Computed values

According to r2SCAN+rVV10, LaBiTe (space group P4/nmm) has an atomic volume of 32.6 A^3/atom.

According to DFT-r2SCAN, Ta2BN (space group No. 63) has an enthalpy of formation of -1.02 eV/atom.

At the r2SCAN+U level, Tl2Mo4O13 (space group R3) shows an enthalpy of formation of -1.80 eV/atom.

According to r2SCAN+rVV10, InAl4As5 (space group No. 4) has an atomic volume of 23.7 A^3/atom.

At the DFT-HSE06 level, KPbInMoO6 (space group R3) shows a theoretical E_g of 3.39 eV.

At the DFT-r2SCAN level, BaSrTe2 (space group R-3m) shows a theoretical E_g of 2.03 eV.

According to DFT-r2SCAN, MgPdCl4 (space group P-1) has a crystallographic density D_x of 3.18 g/cm3, a decomposition energy (negative if stable) of 35 meV/atom and an energy of cohesion of 3.20 eV/atom.

According to r2SCAN+rVV10, Hg2GaTe3I (space group Pmn21) has a crystallographic density D_x of 6.72 g/cm3, a decomposition energy (negative if stable) of 36 meV/atom and an energy of cohesion of 2.21 eV/atom.

At the DFT-r2SCAN level, the (10-1) surface of Zr6Ti2Re (space group C2/m) shows a specific surface energy of 1.79 J/m2.

According to r2SCAN+U, double perovskite La2MnTiO6 (remark: without scattering by spins) has an a-axis lattice thermal conductivity κ_lat at 300 K (r2SCAN+U, phonon BTE) of 3.75 W/(m K), a r2SCAN+U phonon thermal conductivity in the b direction at 300 K from the Boltzmann transport equation of 2.82 W/(m K), a κ_L along c at 300 K (r2SCAN+U, phonon BTE) of 3.85 W/(m K), a largest eigenvalue of κ_lat (r2SCAN+U, phonon BTE, T = 300 K) of 3.86 W/(m K) and an average lattice thermal conductivity of the isotopically pure crystal at 300 K (BTE, r2SCAN+U) of 3.44 W/(m K).

Measurements on TiNb2 (Im-3m) find a superconducting temperature of 9.3 K. According to isotropic Eliashberg theory in r2SCAN, TiNb2 (space group No. 11) has a superconducting T_c within the isotropic approximation to Eliashberg theory of 12.8 K.

According to HSE06+D3, Be3BrCl5 (space group No. 33) has an atomic volume of 22.4 A^3/atom.

According to GW (G0W0@r2SCAN), B2P2O7F2 (space group No. 2) has a theoretical E_g of 11.39 eV.

At the DFT-r2SCAN level, AuO (space group No. 15) shows a modulus of rigidity of 24 GPa and a Young's modulus of 66 GPa.

According to r2SCAN+rVV10, Mg2Zn3O8H8Br6 (space group No. 2) has a theoretical Kane energy at the minimum direct band gap of 0.14 eV.

At the DFT-r2SCAN level, the (112) surface of CaPt2Si2 (space group I4/mmm) shows a specific surface energy of 1.17 J/m2.